Simulation summary

CoH(PF3)4* → Co(PF3)4* + H* on Co/Si-terminated CoSi(100) with 2.6 preadsorbed N(CH3)2 per nm² (1.56 nm² of surface per periodic cell) was studied in rev-vdW-DF2, where its length of the breaking Co-H bond in the transition state equals 1.82 Å, its absolute value of the transition-state imaginary frequency, frozen slab equals 541 1/cm, its q_Bader(ads) at the TS equals -0.52 e and its ZPE difference between transition state and initial state equals -0.15 eV.